Simulation summary

At the r2SCAN+rVV10 level, the (11-20) surface of MgScAlO4 (R3m) (atoms: as cut) shows a semilocal IP of 5.33 eV and a depth of the conduction band minimum below the vacuum level in semilocal DFT of 0.25 eV. According to r²SCAN, Os3Si (P4/mmm) has a magnetic moment of 0.00 μB per atom. According to r²SCAN, the Al12Ca(100) surface (I4/mmm) has a γ_surf of 0.88 J/m². According to r2SCAN+rVV10, RhTa6W5 (Immm) has a bulk modulus B_0 of 264 GPa.